Within PET-MAD-S 1.6 (machine-learned potential), Ba2HFBr2 [P-4m2] is found to have a bulk modulus of 36 GPa.
Within SevenNet-0 (machine-learned potential), Ag9Pd [P4/m] is found to have a bulk modulus of 95 GPa.
Within DFT-r2SCAN, Ca3PtPd8 [R-3m] is found to have a bulk modulus of 122 GPa.
Within PET-OMat-S (machine-learned potential), FeCo5Ge3 [P63/mcm] is found to have a bulk modulus of 177 GPa.